metathesis reaction In(CH₃)₃ + SiH₂Cl₂ → In(CH₃)₂Cl + SiH₂ClCH₃ in the gas phase by transition-state theory with Eckart tunneling on PBE0-D3(BJ)//ωB97X-D3(BJ) (remark: not checked against measurements) → log10 of the rate constant in cm³ molecule⁻¹ s⁻¹ (100 °C, high-pressure limit) -25.1, log10 of the rate constant in cm³ molecule⁻¹ s⁻¹ (200 °C, high-pressure limit) -23.1, log10 of the rate constant in cm³ molecule⁻¹ s⁻¹ (300 °C, high-pressure limit) -21.7, log10 of the rate constant in cm³ molecule⁻¹ s⁻¹ (400 °C, high-pressure limit) -20.7